| Compound | Symmetry | Functional | G-modulus [GPa] | Modulus of elasticity [GPa] |
|---|---|---|---|---|
| CdBeGe2N4 | I-4 | r2SCAN | 99 | 251 |
| Ho2Be2GeO7 | P-421m | r²SCAN+rVV10 | 92 | 235 |
| Ba2ZnTeO6 | C2/m | r2SCAN | 52 | 136 |
| Ca5Al2 intermetallic | R-3m | r2SCAN | 19 | 46 |
| Dy5SnSe4 | I4/m | r²SCAN+rVV10 | 45 | 114 |
| NiAuSb4 (nickel gold antimonide) | P21/c | r2SCAN | 45 | 115 |
| MgAg2Hg intermetallic | I-4m2 | r2SCAN | 23 | 63 |
| HfMoTc intermetallic | Cmcm | r²SCAN+rVV10 | 51 | 143 |
| La2CoGaO6 | R-3 | r²SCAN+rVV10 | 70 | 188 |
| TiP | Fm-3m | r2SCAN | 90 | 224 |
| TaVC (tantalum vanadium carbide) | P3m1 | r2SCAN | 125 | 322 |
| Sr12Co10O27 (strontium cobalt oxide) | P1 | r²SCAN+U | 48 | 124 |
| HgZn3Te4 (mercury zinc telluride) | I-42m | r²SCAN+rVV10 | 22 | 57 |
| Cd6SnO8 (cadmium tin oxide) | Fm-3m | r2SCAN | 50 | 134 |
| Sc2Cu3Si (scandium copper silicide) | P63/mmc | r2SCAN | 76 | 189 |
| Mg3Te2Se | Cc | r²SCAN+rVV10 | 14 | 39 |
| LuPd3 intermetallic | Pm-3m | r2SCAN | 56 | 149 |
| η-Nb3Fe3N | - | r2SCAN | 117 | 297 |
| Cd3ZnSe4 (cadmium zinc selenide) | P-43m | r2SCAN | 18 | 48 |
| AcIn4 | Imma | r²SCAN+rVV10 | 24 | 62 |
| Cs2RuO4 (cesium ruthenium oxide) | Pnma | r2SCAN | 10 | 26 |
| CaV3O7 | Pnma | r²SCAN+U | 39 | 96 |
| BiCu3Ni4O12 (bismuth copper nickel oxide) | Im-3 | r2SCAN | 96 | 251 |
| Cd3BeSe4 (cadmium beryllium selenide) | I-42m | r2SCAN | 21 | 57 |
| Mg3Rh4Sb (magnesium rhodium antimonide) | R-3m | r2SCAN | 84 | 212 |
| Hg2Cd2ZnTe5 (mercury cadmium zinc telluride) | I-4m2 | r2SCAN | 15 | 41 |
| K3Ag3P2 | R-3m | r²SCAN+rVV10 | 14 | 36 |
| In3Se4 (indium selenide) | R-3m | r²SCAN+rVV10 | 20 | 52 |
| SrLaMgSbO6 | Pc | r2SCAN | 81 | 203 |
| Mg2Pd3Sb | P-3m1 | r2SCAN | 36 | 99 |
| Ni2Mn3O8 (nickel manganese oxide) | C2/m | r²SCAN+U | 81 | 207 |
| Dy3Mg8 intermetallic | R-3m | r²SCAN+rVV10 | 29 | 71 |